DFT results

## SnS₂ in No. 122
r2SCAN+rVV10 results
theoretical band-gap energy: 2.15 eV
lab value: SnS2 (P-3m1): band gap 2.2 eV (n-type)